Calculated properties

HSE06 ΔSCF on r2SCAN geometries predicts that an O atom (of a hydroxyl; neighbours Ga at 1.96 Å (which has 4 O), Zn at 2.03 Å (4 O), Zn at 2.32 Å (4 O); H at 0.974 Å; 0.97 Å from the defect) at an O vacancy holding two H (charge +2; as one H on metal and a hydroxyl; the missing O was bonded to 1 Ga and 3 Zn; nearest metals Zn at 1.8 Å, Zn at 1.9 Å, Zn at 2.7 Å, Ga at 3.1 Å and In at 3.4 Å) in amorphous form of InGaZnO4 (remark: a learned potential made the glass; without the cell's charged background, about 0.2 eV higher per unit of positive charge) has an O 1s core-level binding energy shift relative to the O average in the defect-free film of 2.01 eV.